Formula & Symmetry & System & Theory & Remark & Result \\
\hline
hydroxylated anatase TiO$_2$(001) at a terminal OH coverage of 4.7 nm⁻² & - & C atom (bonded to 3 H and C; 2.1 Å above the adsorbate-free surface's top heavy atom) of intact adsorbed iPrOH, θ = 0.78 nm⁻² & PBEsol ΔSCF on r2SCAN+rVV10 geometries & not checked against measurements; the real surface's full reconstruction is left out & core-level C 1s binding-energy shift (relative to C bonded to 3 H and C in gaseous iPrOH, 1.52 Å from its heavy neighbour) -0.14 eV \\
bixbyite In$_2$O$_3$(111) fluorinated to 3.4 bridge-bonded F atoms nm⁻² & - & C atom (in C5HF6O2; bonded to 3 F and C; one of 2 alike) of reacted hexafluoroacetylacetone (enol) (split into C5HF6O2 (on In) and H (on O)), θ = 0.56 nm⁻² & HSE06 ΔSCF on r2SCAN+rVV10 geometries & not checked against measurements; other products may be lower & C 1s chemical shift relative to C bonded to 3 F and C in gas-phase Hhfac, mean of 2 such atoms -1.05 eV \\
(0001) face of hexagonal-phase La$_2$O$_3$ after hydroxylation, with OH at an areal density of 10.0 nm⁻² & - & C atom (in C6H17HfN2O; bonded to 3 H and N; one of 2 alike) of the adsorbed product of the step O-Hf(NEtMe)3* + H2O → O-Hf(NEtMe)2(OH)* + HNEtMe (earlier: Hf(NEtMe)4 binds at O-H and loses NEtMe as HNEtMe), θ = 0.83 nm⁻² & r2SCAN ΔSCF on r2SCAN+rVV10 geometries & not checked against measurements; one of several forms of this termination; the surface is metastable, as it has a lower form; the product may have lower forms; a little less sure, as it converged slowly & core-level shift of C 1s, referenced to C bonded to 3 H and N in isolated Hf(NEtMe)4, mean of 4 such atoms -1.50 eV; final-state (screening) contribution to the C 1s core-level shift relative to C bonded to 3 H and N in gaseous Hf(NEtMe)4, a mean over 4 such atoms -0.78 eV \\
pristine (010) facet of β-phase Ga$_2$O$_3$ & - & C atom (bonded to 2 C and O) of intact adsorbed hexafluoroacetylacetone (enol), θ = 0.73 nm⁻² & PBEsol ΔSCF on r2SCAN+rVV10 geometries & not checked against measurements; the surface is metastable, as it has a lower form; at best metastable, as a reacted form is lower; a bond of the surface opens & XPS chemical shift of C 1s referenced to C bound to O and 2 C in gaseous Hhfac, with bond lengths to heavy atoms of 1.31, 1.36 and 1.52 Å -1.34 eV \\
clean (0001) surface of cobalt & - & C atom (bonded to 2 O and C) of intact adsorbed EtCOOH, θ = 1.19 nm⁻² & RPBE ΔSCF on r2SCAN+rVV10 geometries & not checked against measurements & ΔBE (C 1s, adsorbate-free surface WF added) vs. C bonded to 2 O and C in EtCOOH gas -2.63 eV \\
clean AlN(10$\bar{1}$0) surface & - & C atom (in C2H6N; bonded to 3 H and N; C-N 1.42 Å) of reacted HfCp(NMe2)3 (split into C9H17HfN2 (on Al and N) and C2H6N (on Al)), θ = 0.59 nm⁻² & PBEsol ΔSCF on r2SCAN+rVV10 geometries & not checked against measurements; other products may be lower & ΔE$_B$(C 1s) relative to C bound to one N and 3 H in gaseous (C5H5)Hf[N(CH3)2]3 -0.31 eV \\
bare amorphous Al2O3 & - & C atom (bonded to 3 H and C) of intact adsorbed EtOH, coverage 0.90 per nm² & r2SCAN ΔSCF on r2SCAN+rVV10 geometries & not checked against measurements; one small patch, and a learned potential made the glass; at best metastable, as a reacted form is lower & ΔBE(C 1s) relative to the C bonded to 3 H and C in gaseous C2H5OH 0.50 eV; initial-state part of the C 1s shift (relative to C bonded to 3 H and C in gaseous EtOH) 1.42 eV; final-state (screening) part of the C 1s shift (relative to C bonded to 3 H and C in gaseous EtOH) -0.92 eV \\
clean (111) surface of aluminum & - & C atom (bonded to 2 F and C, and to Al of the surface; one of 2 alike) of intact adsorbed hexafluorobutadiene, θ = 0.91 nm⁻² & r2SCAN ΔSCF on r2SCAN+rVV10 geometries & not checked against measurements; at best metastable, as a reacted form is lower & vacuum-referenced C 1s binding-energy shift (work function of the adsorbate-free surface added) vs. gas-phase C$_4$F$_6$ (C bonded to 2 F and C) -4.32 eV; C 1s BE shift due to initial-state effects (reference: C attached to 2 F and one other C in an isolated C$_4$F$_6$ molecule, after addition of the work function of the surface without adsorbate) -1.83 eV; final-state term of the C 1s CLS (ref. C bound to 2 F and C in C$_4$F$_6$ gas, adsorbate-free surface WF added) -2.49 eV \\
bare, unpassivated (001) surface of the C54 polymorph of TiSi$_2$ & - & C atom (bonded to O and Mo, and to Ti of the surface) of intact adsorbed Mo(CO)6, θ = 0.64 nm⁻² & r2SCAN ΔSCF on r2SCAN+rVV10 geometries & not checked against measurements; the thin slab distorts; the surface is metastable, as it has a lower form; at best metastable, as a reacted form is lower & C 1s core-level shift (work function of the adsorbate-free surface added) with respect to C bound to O and Mo in gaseous molybdenum hexacarbonyl -4.08 eV; initial-state part of the C 1s shift (relative to C bonded to O and Mo in gaseous hexacarbonylmolybdenum, after adding the adsorbate-free surface's work function) -0.89 eV; final-state (screening) part of the C 1s shift (relative to C bonded to O and Mo in gaseous hexacarbonylmolybdenum, after adding the adsorbate-free surface's work function) -3.19 eV \\
(101) surface of α-cristobalite SiO$_2$ with a single-silanol density of 4.9 nm⁻² & - & C atom (in a molecule with no bond to the surface; bonded to 3 H and C; C-C 1.51 Å; one of 3 alike) of intact adsorbed Zr(NEtMe)4, θ = 0.61 nm⁻² & PBEsol ΔSCF on r2SCAN+rVV10 geometries & not checked against measurements; at best metastable, as a reacted form is lower & core-level C 1s binding-energy shift relative to C bonded to 3 H and C in gaseous Zr(NEtMe)4 -0.24 eV \\
(2×2) phase of fcc-site O on Pt(111) at 1/4 ML coverage & - & C atom (in CO; bonded to O, and to Pt of the surface) of the adsorbed product of the step Ru(dmbd)(CO)3 → Ru(dmbd)(CO)2* + CO* (dmbd = 2,3-dimethylbutadiene), θ = 0.94 nm⁻² & r2SCAN ΔSCF on r2SCAN+rVV10 geometries & not checked against measurements; the program warned about the relaxation's electronic state; the product may have lower forms & C 1s core-level shift (CLS), vacuum-referenced by adding the adsorbate-free surface's work function, from the C with bonded neighbors O and Ru in gaseous Ru(dmbd)(CO)$_3$ -0.46 eV; initial-state part of the C 1s shift (relative to C bonded to O and Ru in gaseous Ru(dmbd)(CO)3, after adding the adsorbate-free surface's work function) 2.05 eV; final-state (screening) part of the C 1s shift (relative to C bonded to O and Ru in gaseous Ru(dmbd)(CO)3, after adding the adsorbate-free surface's work function) -2.51 eV \\
clean (110) surface of tantalum & - & C atom (in CH2O; bonded to 2 H and O, and to 2 Ta of the surface) of the adsorbed product of the step OMe* → H2C=O* + H* (earlier: OMe is adsorbed alone), θ = 0.81 nm⁻² & r2SCAN ΔSCF on r2SCAN+rVV10 geometries & not checked against measurements; the product may have lower forms & core-level C 1s binding-energy shift (relative to C bonded to 3 H and O in gaseous MeOH, after adding the adsorbate-free surface's work function) -2.37 eV; initial-state part of the C 1s shift (relative to C bonded to 3 H and O in gaseous MeOH, after adding the adsorbate-free surface's work function) 1.73 eV; final-state (screening) part of the C 1s shift (relative to C bonded to 3 H and O in gaseous MeOH, after adding the adsorbate-free surface's work function) -4.10 eV \\
clean (111) surface of copper & - & C atom (in C4CoO4; bonded to O and Co, and to Cu of the surface; one of 6 alike) of reacted Co2(CO)8 (split into 2 × C4CoO4 (on Cu)), θ = 1.14 nm⁻² & PBEsol ΔSCF on r2SCAN+rVV10 geometries & not checked against measurements; other products may be lower & core-level C 1s binding-energy shift (relative to C bonded to O and Co in gaseous Co2(CO)8, a mean over 6 such atoms, after adding the adsorbate-free surface's work function) -2.71 eV \\
hydroxylated monoclinic HfO$_2$($\bar{1}$11) slab carrying 2.3 terminal OH groups, 2.3 bridging OH groups and 2.3 H$_2$O molecules per square nanometer of surface & - & C atom (in C4H13N2Si; bonded to 3 H and N; one of 4 alike) of the adsorbed product of the step O-H* + SiH(NMe2)3 → O-SiH(NMe2)2* + HNMe2, θ = 0.76 nm⁻² & HSE06 ΔSCF on r2SCAN+rVV10 geometries & not checked against measurements; the product may have lower forms & C 1s CLS (ref.: C bonded to 3 H and N in SiH(NMe2)3 gas) -0.82 eV \\
pristine (0001) facet of β-phase Si$_3$N$_4$ & - & C atom (bonded to 3 H and Si; one of 3 alike) of intact adsorbed SiHMe3, θ = 0.67 nm⁻² & PBEsol ΔSCF on r2SCAN+rVV10 geometries & not checked against measurements; the surface is metastable, as it has a lower form; at best metastable, as a reacted form is lower & core-level C 1s binding-energy shift (relative to C bonded to 3 H and Si in gaseous SiHMe3) 0.13 eV \\
clean (111) surface of iridium & - & C atom (bonded to H, 2 C and Ru; one of 7 alike) of intact adsorbed Ru(EtCp)2, θ = 0.98 nm⁻² & r2SCAN ΔSCF on r2SCAN+rVV10 geometries & not checked against measurements; partly dissociated, with a bond stretched by over 18%; at best metastable, as a reacted form is lower & core-level C 1s binding-energy shift (relative to C bonded to H, 2 C and Ru in gaseous Ru(EtCp)2, a mean over 7 such atoms, after adding the adsorbate-free surface's work function) 0.40 eV; initial-state part of the C 1s shift (relative to C bonded to H, 2 C and Ru in gaseous Ru(EtCp)2, a mean over 7 such atoms, after adding the adsorbate-free surface's work function) 2.27 eV; final-state (screening) part of the C 1s shift (relative to C bonded to H, 2 C and Ru in gaseous Ru(EtCp)2, a mean over 7 such atoms, after adding the adsorbate-free surface's work function) -1.87 eV \\
bare 4H-SiC(11$\bar{2}$0) & - & C atom (in C5H7O2; bonded to 3 H and C; one of 2 alike) of reacted acetylacetone (enol) (split into C5H7O2 (on C and Si) and H (on C)), θ = 0.93 nm⁻² & HSE06 ΔSCF on r2SCAN+rVV10 geometries & not checked against measurements; other products may be lower & C 1s core-level shift relative to C bonded to 3 H and C in gas-phase Hacac, averaged over 2 such atoms -1.15 eV \\
Mo(110)-(2×1)-O (θ = 1/2, 3-fold hollow sites) & - & C atom (in C12H10Co2O6; bonded to 3 C and Co) of reacted dicobalt hexacarbonyl tert-butylacetylene (rearranged), θ = 0.55 nm⁻² & r2SCAN ΔSCF on r2SCAN+rVV10 geometries & not checked against measurements; other products may be lower & core-level C 1s binding-energy shift (relative to C bonded to 2 C and 2 Co in gaseous CCTBA, after adding the adsorbate-free surface's work function) -0.77 eV; initial-state part of the C 1s shift (relative to C bonded to 2 C and 2 Co in gaseous CCTBA, after adding the adsorbate-free surface's work function) 0.58 eV; final-state (screening) part of the C 1s shift (relative to C bonded to 2 C and 2 Co in gaseous CCTBA, after adding the adsorbate-free surface's work function) -1.35 eV \\
SiO2 on the polar faces of 4H-SiC & - & C atom (bonded to 1 H at 1.08 Å and 3 Si at 1.89 to 2.13 Å; 3.1 Å from the defect's centre; 0.5 Å into the amorphous SiO2 from the interface at the Si face (0001) of 4H-SiC) at interstitial H (charge -1; 0.6 Å into the amorphous SiO2 from the interface at the Si face (0001) of 4H-SiC) in a stack & r2SCAN ΔSCF on HSE06 geometries & atoms' shifts narrowly missed their lab check; one small model of the interface; atoms move off their sites; includes this model's interface dipole & C 1s binding energy shift with respect to the average in the interior of defect-free 4H-SiC -1.36 eV \\
clean (110) surface of tungsten & - & C atom (in C2H4; bonded to 2 H and C, and to 3 W of the surface) of the adsorbed product of the step Et* → CH2=CH2* + H* (earlier: Et is adsorbed alone), θ = 0.88 nm⁻² & r2SCAN ΔSCF on r2SCAN+rVV10 geometries & not checked against measurements; the product may have lower forms & vacuum-referenced C 1s binding-energy shift (work function of the adsorbate-free surface added) vs. gas-phase C$_2$H$_6$ (C bonded to 3 H and C) -1.23 eV; C 1s BE shift due to initial-state effects (reference: C attached to 3 H and one other C in an isolated C$_2$H$_6$ molecule, after addition of the work function of the surface without adsorbate) 2.72 eV; final-state term of the C 1s CLS (ref. C bound to 3 H and C in C$_2$H$_6$ gas, adsorbate-free surface WF added) -3.95 eV \\
C & Fd-3m & Ge on C's site next to interstitial C, charge -2, atom: C with 3 C at 1.32 to 1.38 Å, part of the defect & r2SCAN ΔSCF & such values missed their lab check; one k-point can split like atoms by about 0.3 eV & C 1s core-level binding energy shift from the defect-free crystal -7.33 eV; C 1s initial-state CLS vs. defect-free bulk -6.86 eV; screening contribution to the C 1s binding-energy shift with respect to the pristine crystal -0.47 eV \\
clean RuAl(110) surface & - & C atom (bonded to H, 2 C and Ru; C-C 1.42 to 1.43 Å, C-Ru 2.30 Å; one of 5 alike) of intact adsorbed RuCp2, θ = 1.00 nm⁻² & r2SCAN ΔSCF on r2SCAN+rVV10 geometries & not checked against measurements; partly dissociated, with a bond stretched by over 18%; at best metastable, as a reacted form is lower & C 1s core-level shift relative to C bonded to H, 2 C and Ru in gas-phase RuCp2 (adsorbate-free surface's work function added) -0.70 eV; initial-state part of the C 1s shift (relative to C bonded to H, 2 C and Ru in gaseous RuCp2, after adding the adsorbate-free surface's work function) 1.67 eV; final-state (screening) part of the C 1s shift (relative to C bonded to H, 2 C and Ru in gaseous RuCp2, after adding the adsorbate-free surface's work function) -2.37 eV \\
OH/H-terminated Si(100)-(2×1) (one of each per dimer, all OH on the same side of the dimer row) & - & C atom (in C4H12O4Ti; bonded to 3 H and O; C-O 1.42 Å) of reacted Ti(OMe)4 (turned into C4H13O5Ti (with OH from the slab, on Si)), θ = 0.85 nm⁻² & r2SCAN ΔSCF on r2SCAN+rVV10 geometries & not checked against measurements; the surface is metastable, as it has a lower form; other products may be lower & core-level C 1s binding-energy shift (relative to C bonded to 3 H and O in gaseous Ti(OMe)4) -1.29 eV; initial-state part of the C 1s shift (relative to C bonded to 3 H and O in gaseous Ti(OMe)4) -0.01 eV; final-state (screening) part of the C 1s shift (relative to C bonded to 3 H and O in gaseous Ti(OMe)4) -1.28 eV \\
clean, distorted cubic TaN(100) surface & - & C atom (bonded to 2 H, N and C; one of 4 alike) of intact adsorbed Hf(NEtMe)4, θ = 0.65 nm⁻² & RPBE ΔSCF on r2SCAN+rVV10 geometries & not checked against measurements; the thin slab distorts; the surface is metastable, as it has a lower form; the slab is probably too thin, so it may be 0.4 eV off; the hole is probably overscreened in this small cell & core-level C 1s binding-energy shift (relative to C bonded to 2 H, N and C in gaseous Hf(NEtMe)4, after adding the adsorbate-free surface's work function) -1.04 eV \\
H-terminated Ge(100)-(2×1) (one H per dimer atom) & - & C atom (in CH3; bonded to 3 H, and to Ge of the surface) of the adsorbed product of the step Ge-H* + AlMe2(OiPr) → Ge-Me* + AlHMe(OiPr), θ = 0.78 nm⁻² & r2SCAN ΔSCF on r2SCAN+rVV10 geometries & not checked against measurements; the product may have lower forms & C 1s binding energy shift relative to C bonded to 3 H and Al in gas-phase AlMe2(OiPr) -0.92 eV; initial-state part of the C 1s shift (relative to C bonded to 3 H and Al in gaseous AlMe2(OiPr)) 1.22 eV; relaxation (final-state) contribution to the C 1s core-level shift relative to C bonded to 3 H and Al in gaseous (CH3)2AlOCH(CH3)2 -2.14 eV \\
clean ($\bar{1}$11) face of ZrO$_2$ in the monoclinic phase & - & C atom (bonded to 2 O and C, and to O of the surface) of intact adsorbed EtCOOH, θ = 0.75 nm⁻² & PBEsol ΔSCF on r2SCAN+rVV10 geometries & not checked against measurements; at best metastable, as a reacted form is lower; a bond of the surface opens & core-level shift of C 1s with respect to the C bonded to 2 O and C in gaseous propanoic acid -0.85 eV \\
Al2O3 on 4H-SiC(0001) & - & C atom (bonded to 4 Si at 1.86 to 1.91 Å; 2.2 Å from the defect's centre; 3.9 Å into the 4H-SiC from the interface at the Si face (0001) of 4H-SiC) at interstitial H (charge -1; 5.2 Å into the 4H-SiC from the interface at the Si face (0001) of 4H-SiC) in a stack & PBEsol ΔSCF on HSE06 geometries & atoms' shifts narrowly missed their lab check; one small model of the interface & C 1s binding energy shift with respect to the average in the interior of defect-free 4H-SiC -0.54 eV; carbon 1s chemical shift excluding final-state screening, referred to the average photoemission line inside the defect-free SiC (4H polytype) -0.55 eV; screening term in ΔE$_B$(C 1s), with the mean line inside the defect-free 4H-SiC taken as zero 0.01 eV \\
bare Cu2O(111) & - & C atom (in C5HF6O2; bonded to O and 2 C; one of 2 alike) of reacted hexafluoroacetylacetone (enol) (split into C5HF6O2 (on Cu) and H (on O)), coverage 0.81 per nm² & r2SCAN ΔSCF on r2SCAN+rVV10 geometries & not checked against measurements; another termination may be more stable; the surface is metastable, as it has a lower form; includes a rearrangement of the slab; other products may be lower; less sure, as electrons probably drifted into a level that the hole pulls down & core-level C 1s binding-energy shift (relative to C bonded to O and 2 C in gaseous Hhfac, a mean over 2 such atoms) -3.03 eV; final-state (screening) part of the C 1s shift (relative to C bonded to O and 2 C in gaseous Hhfac, a mean over 2 such atoms) -3.13 eV \\
clean GaN(10$\bar{1}$0) surface & - & C atom (in C8H13Pt; bonded to 3 H and C) of reacted Pt(MeCp)Me3 (split into C8H13Pt (on Ga and N) and CH3 (on Ga)), θ = 1.01 nm⁻² & r2SCAN ΔSCF on r2SCAN+rVV10 geometries & not checked against measurements; other products may be lower & core-level C 1s binding-energy shift (relative to C bonded to 3 H and C in gaseous Pt(MeCp)Me3) -0.59 eV; initial-state part of the C 1s shift (relative to C bonded to 3 H and C in gaseous Pt(MeCp)Me3) 1.19 eV; final-state (screening) part of the C 1s shift (relative to C bonded to 3 H and C in gaseous Pt(MeCp)Me3) -1.78 eV \\
Ru(0001), with a full layer of H in fcc hollows & - & C atom (in a molecule with no bond to the surface; bonded to 3 H and N; one of 6 alike) of intact adsorbed HfCp(NMe2)3, coverage 0.99 per nm² & RPBE ΔSCF on r2SCAN+rVV10 geometries & not checked against measurements; at best metastable, as a reacted form is lower & E$_B$(C 1s) + Φ(adsorbate-free surface) − E$_B$(C 1s, C bonded to 3 H and N in gas-phase HfCp(NMe2)3) -0.96 eV \\
clean (111) surface of palladium & - & C atom (bonded to 3 H and N; one of 8 alike) of intact adsorbed Hf(NMe2)4, θ = 0.95 nm⁻² & RPBE ΔSCF on r2SCAN+rVV10 geometries & not checked against measurements & core-level C 1s binding-energy shift (relative to C bonded to 3 H and N in gaseous Hf(NMe2)4, a mean over 8 such atoms, after adding the adsorbate-free surface's work function) -0.98 eV \\
clean GaAs(110) surface & - & C atom (bonded to 3 H and Al; one of 2 alike) of intact adsorbed AlMe2(OiPr), θ = 0.74 nm⁻² & HSE06 ΔSCF on r2SCAN+rVV10 geometries & not checked against measurements & C 1s binding energy shift relative to C bonded to 3 H and Al in gas-phase AlMe2(OiPr) -1.39 eV \\